Simulation summary

MoRe3O8 in P2, No. 3 by GGA-PBEsol => volume 10.4 Å3/atom